EI fragmentation GaH(NH₂) + e⁻ → [NH₂]⁺ + GaH + 2e⁻ (gas phase); B2GP-PLYP-D3(BJ)//ωB97X-D3(BJ) (remark: not checked against measurements); thermochemical onset at 0 K 13.30 eV
solid MgF₂ (P42/mnm), etch reaction MgF2(s) + DME(g) → MgF2(DME)(g) (DME = 1,2-dimethoxyethane); r2SCAN+rVV10; overall reaction energy per atom removed 2.55 eV
gas-phase dissociation GaMe(NH2)2 → Ga(NH2)2 + CH3; ωB97M-V//ωB97X-D3(BJ) (remark: not checked against measurements); ΔE_diss(0 K) 3.38 eV
molybdenum (321) surface with adsorbed SiF, surface cell area 1.11 nm²; RPBE//rev-vdW-DF2; average formation energy ΔE_form per adsorbed species at 0.9 adsorbates/nm², with gaseous HF, SiH₄ and H₂ as references -2.54 eV; average formation energy ΔE_form per adsorbed species at 3.6 adsorbates/nm², with gaseous HF, SiH₄ and H₂ as references -2.42 eV; average formation energy ΔE_form per adsorbed species at 5.4 adsorbates/nm², with gaseous HF, SiH₄ and H₂ as references -2.30 eV; average formation energy ΔE_form per adsorbed species at 7.2 adsorbates/nm², with gaseous HF, SiH₄ and H₂ as references -2.17 eV; average formation energy ΔE_form per adsorbed species at 9.0 adsorbates/nm², with gaseous HF, SiH₄ and H₂ as references -2.05 eV; average formation energy ΔE_form per adsorbed species at 10.8 adsorbates/nm², with gaseous HF, SiH₄ and H₂ as references -1.94 eV
SiMe3(NHSiMe3) adsorbed on hydroxylated monoclinic ZrO2(-111), with 4.5 bridging OH per nm², coverage 0.75 × 10¹⁴ cm⁻², molecular state; RPBE-D3//r2SCAN+rVV10 (remark: not checked against measurements; a bond of the surface opens); electronic adsorption energy ΔE_ads, exothermic negative -1.08 eV
gaseous VEtCl3⁺, singlet, cation of: trichloro(ethyl)vanadium; ωB97X-D3(BJ); distance between the central V atom and a coordinating C atom 1.949 Å; distance between the central V atom and a coordinating Cl atom 2.059 Å; θ_min(C–V–Cl) 105 °; maximum C–V–Cl valence angle 106 °; smallest ∠(Cl–V–Cl) 113 °; maximum bond angle θ(Cl-V-Cl) 114 °
the gas-phase reaction [LaPh3]2 → 2 LaPh3; ωB97M(2)//PBE0-D3(BJ) (remark: not checked against measurements); enthalpy change of dissociation at 298 K 298.0 kJ mol⁻¹
GaAs, Ni-for-Ga substitution; r2SCAN with HSE06 band edges (remark: spin-orbit coupling matters here, and is left out; less sure for a partly filled d or f shell; a charge may not be stable; this method missed its lab check); (-/2-) charge transition level above the VBM 1.21 eV; (-/2-) charge transition level below the CBM 0.15 eV [measured: GaAs (F-43m): defect level above the valence band 0.2 eV (for Ni, acceptor, Ni2+/Ni3+ level, Ga site, Hall effect and photoionization), defect level below the conduction band 0.4 eV (for Ni, 0 K, second acceptor level, substitutional, DLTS)]
amorphous ternary oxide containing indium and zinc in a mole ratio of 1 to 5, O atom (bonded to 4 Zn; 3.84 Å from the defect) at interstitial H (charge +1; as a hydroxyl; nearest metals Zn at 2.4 Å, Zn at 2.4 Å, Zn at 2.4 Å, Zn at 2.5 Å and Zn at 2.5 Å); HSE06 on r2SCAN geometries (remark: such values missed their lab check; a learned potential made the glass); ¹⁷O quadrupole coupling constant (C_Q) 2.80 MHz
removal of one iodine atom from an isolated SiBrI₃ molecule to leave SiBrI₂; PBE0-D3(BJ)//ωB97X-D3(BJ) (remark: not checked against measurements); ΔE_diss(0 K) 2.82 eV
subsurface H interstitial at the Al-terminated RuAl(100) surface, hydrogen overlayer of 9.8 atoms/nm² (7 per cell), most loosely bound atom at its most stable interstitial site 2.15–4.3 Å deep, others left adsorbed; r2SCAN+rVV10 on rescaled rev-vdW-DF2 geometries (remark: the same calculation in rev-vdW-DF2 missed its lab check on pure metals); ΔE relative to on-surface H 0.77 eV
a-Ga₂O₃, Ga atom (bonded to 5 O; 3.86 Å from the defect) at an O vacancy (charge 0; the missing O was bonded to 3 Ga; nearest metals Ga at 1.6 Å, Ga at 1.6 Å, Ga at 3.0 Å, Ga at 3.1 Å and Ga at 3.8 Å); r2SCAN meta-GGA (remark: such values missed their lab check; a learned potential made the glass); C_Q(⁷¹Ga) 10.2 MHz; asymmetry parameter η of the electric field gradient tensor 0.61
a-SiO₂ slab with 4.1 surface OH per nm², tetrakis(tert-butoxo)hafnium adsorbed on a full inhibitor layer of (dimethylamino)trimethylsilane (bound by SiMe3(NMe2) + H* → SiC3H9* + C2H7N; 2.8 per nm²), less one molecule per cell,, 1.45 nm² supercell; HSE06-D3(BJ)//r2SCAN+rVV10 (remark: not checked against measurements; one patch of a glass that a learned potential made; the slab has a lower form); adsorption energy for molecular (undissociated) adsorption, negative if favourable -1.01 eV
CuAu-I GaAlAs₂, P-for-Ga substitution, ordered structure, atoms exchanged with the bulk elements; HSE06 hybrid DFT (remark: not checked against measurements); formation energy with the Fermi level at midgap 2.75 eV; defect charge state q (E_F at midgap) 1 e; formation energy at the VBM for charge state +2 1.05 eV; formation energy at the VBM for charge state +1 1.83 eV; formation energy at the VBM for charge state 0 2.89 eV; formation energy at the VBM for charge state -1 4.61 eV
surface obtained by adding 13.5 F atoms per nm² to pristine Si(100) with tilted dimers in p(2×2) order, one impact of a neutral 50 eV Ar atom, incident at 75° from the normal, on a line that passes 1.42 Å from F 0.9 Å above the top and 1.69 Å from F 0.3 Å above the top, slab at 0 K, at the moment of the greatest force on the projectile; r2SCAN+rVV10 on r2SCAN geometries (remark: not checked against measurements; one trajectory, not a mean); potential energy relative to the slab at rest and the projectile at infinity 4.06 eV
Co interstitial in a-HfSiO₄, total charge +2, sample mean over the set of cells; DD-PBE0 on r2SCAN geometries (remark: not checked against measurements; a learned potential made the glass); energy barrier to migrate 10 Å from the most stable site 1.78 eV
an adlayer of atomic F on Si-terminated ZrSi2(021) (axes c < a < b), 0.92 nm² cell; RPBE//rev-vdW-DF2 (remark: not checked against measurements); adlayer formation energy per adsorbate at 1.1/nm², with gas-phase F₂ as the reference state -3.87 eV
BN(CH₃)₂/W(110) adsorption system; rev-vdW-DF2; shortest interfacial B–W bond, adsorbate B to surface W 2.12 Å; shortest interfacial N–W bond, adsorbate N to surface W 2.40 Å; B–N bond distance in the adsorbate 1.46 Å; N–C bond distance in the adsorbate 1.48 Å
near-interfacial V_O defect containing 2 added H atoms, a-HfO₂ on a-InGaZnO₄, 2.4 Å from interface 1 on the amorphous InGaZnO₄ side; HSE06 hybrid DFT (remark: one site in one model; includes a wider rearrangement of the stack; a lower structure may be missing; the passivant doesn't stay bonded at the defect; not checked against measurements); total energy gain from adding 2 free H atoms, with the Fermi level at the top of the valence band of amorphous InGaZnO₄ 11.04 eV; total binding energy with respect to 2 isolated H atoms (positive = stable), Fermi level at the middle of the a-InGaZnO₄ band gap 8.41 eV; energy released on binding 2 free H atoms, for E_F = E_CBM of amorphous InGaZnO₄ 5.79 eV
amorphous In-Ga-Zn-O (In:Ga:Zn = 3:1:2), O atom (bonded to 2 In and 1 Ga; 2.91 Å from the defect) at interstitial H (charge -1; as H on metal; nearest metals Zn at 1.8 Å, In at 1.9 Å, In at 2.8 Å, Zn at 3.1 Å and Ga at 3.3 Å); r2SCAN meta-GGA (remark: not checked against measurements; a learned potential made the glass; usually not the lowest form at this charge; without the cell's charged background, about 0.2 eV higher per unit of positive charge; with the core hole its sign may differ); O 1s XPS binding energy shift (initial-state approximation) referenced to the mean of all O sites in the defect-free film -0.27 eV; initial-state ΔBE(O 1s) vs. the same atom without the defect 0.00 eV
free-standing (110) slab of polar orthorhombic (Pca21) Hf₀.₅Zr₀.₅O₂ with 8 cation layers, 1:1 replacement of O with NH on both faces, 3 per face per 37 Å² cell, Hf and Zr occupying alternate planes, polar along c; HSE06 on r2SCAN+rVV10 geometries (remark: not checked against measurements; sensitive to the arrangement of H); size of the vacuum-level shift from one face to the other 0.00 eV; ΔIP vs. bare film (bulk VBM reference, mean of both surfaces) 0.04 eV
gas-phase dissociation BMe(OEt) → BMe + OEt; B2GP-PLYP-D3(BJ)//ωB97X-D3(BJ) (remark: not checked against measurements; a structure keeps a stray imaginary mode); ΔE_diss(0 K) 4.76 eV
amorphous In-Ga oxide (In:Ga = 1:1), O atom (bonded to 4 In at 2.17 to 2.31 Å), defect-free, quenched sample 4; HSE06 on r2SCAN geometries (remark: such values missed their lab check; a learned potential made the glass); ¹⁷O quadrupole coupling constant (C_Q) -1.83 MHz
Ni adatom on the Si-terminated NiSi(101) surface (MnP structure), surface reconstructed within the as-cleaved cell, lowest-energy structure found; RPBE + transition-state theory with r2SCAN vibrations (remark: the same calculation in r2SCAN missed its lab check on pure metals' adatoms; may depend on the cell's size; this form of the face wouldn't be stable in equilibrium); log10 of the defect diffusion coefficient in cm²/s at 300 °C perpendicular to [010] -11.9
gas-phase ion-pair formation e⁻ + SiMe3Br → SiMe3⁺ + Br⁻ + e⁻; CCSD(T)//ωB97X-D3(BJ) (remark: not checked against measurements); thermochemical onset at 0 K 7.30 eV
gas-phase dissociation AlPhCl⁻ → AlCl + Ph⁻; ωB97M-V//ωB97X-D3(BJ) (remark: not checked against measurements); ΔE of dissociation at 0 K 2.48 eV
C6* (chain) → CCCC* + C2* on Al-terminated Al₃Ti(110), chain-C6: a chain of bare carbon atoms; r2SCAN+rVV10//rev-vdW-DF2 (remark: the same calculation in rev-vdW-DF2 missed its lab check); reaction barrier measured from the adsorbed reactant 1.20 eV
InGaZnO₄ quenched into the amorphous state at 3 K ps⁻¹, In atom (bonded to 5 O; 3.44 Å from the defect) at an O vacancy holding two H (charge 0; as two H on metals; the missing O was bonded to 3 In and 1 Zn; nearest metals Zn at 1.9 Å, In at 2.2 Å, In at 2.2 Å, In at 2.3 Å and Ga at 3.1 Å); r2SCAN meta-GGA (remark: not checked against measurements; a learned potential made the glass; with the core hole its sign may differ); In 1s XPS binding energy shift (initial-state approximation) referenced to the mean of all In sites in the defect-free film -0.04 eV; initial-state ΔBE(In 1s) vs. the same atom without the defect 0.00 eV
pair of neutral P and Sb atoms in vacuum, lowest-lying state found, classical elastic scattering, repulsive part of the interaction, P initially at rest, vs. Sb lab kinetic energy; scalar-relativistic r2SCAN (remark: not checked against measurements; the basis may hold a barely bound electron too tightly); nuclear stopping cross section per target atom at a projectile energy of 14793 eV 2940 eV Å²
gas-phase reaction NbOCl3 → NbCl3 + O; RPBE//PBE0-D3(BJ) (remark: not checked against measurements); ΔH_298K of reaction 746.6 kJ mol⁻¹
the gas-phase abstraction SiH3N(CH3)2 + OH → SiH2N(CH3)2 + H2O; r2SCAN-D4//ωB97X-D3(BJ) (remark: the same calculation in ωB97M-V missed its lab check on activation energies); H(TS) − H(separated reactants) at 298 K on the doublet (S = 1/2) surface -24.3 kJ mol⁻¹
Ge4Se3S (P-1), F on Se's site, an ordered alloy, on the 2i site with 3 Ge neighbours at a mean 2.57 Å; r2SCAN+rVV10 with HSE06 band edges (remark: such peaks were too low in GaN; this method missed its lab check on levels); emission maximum assuming radiative electron capture by a center of charge 0 0.57 eV